Calculated properties

[r2SCAN] CaPtAl2 (R3m): states at the Fermi level per eV per atom of its element (Ca 3d) = 0.36, states at the Fermi level per eV per atom of its element (Pt 5d) = 0.16, states at the Fermi level per eV per atom of its element (Al 3p) = 0.40